{"compound": "CuHfGeSi", "space_group": "No. 129", "system": "(101) slab, t_film = 10.3 Å", "method": "r²SCAN", "density of states within about 0.2 eV of the Fermi level [states/eV per atom]": 0.412}
{"compound": "Ca3MgF8", "space_group": "Pm-3m", "method": "HSE06", "volume [Å³/atom]": 12.8}
{"compound": "In₂HgCu₂S₅", "space_group": "No. 1", "system": "Al(In) (site 1 of 2), 1 in every 8 substituted", "method": "r2SCAN+D3(BJ)-ATM", "computed gap between filled and empty levels [eV]": 0.117}
{"compound": "V₉Te₈", "space_group": "No. 1", "method": "BEEF-vdW", "remark": "doubtful: the cells may differ in a second way, such as a distortion that only some of them made, so their differences needn't come from the stated change", "density of states within about 0.4 eV of the Fermi level [states/eV per atom]": 0.728}